DFT-LDA gives Rb₂NaRhBr₆ (space group #164) a static εr of 7.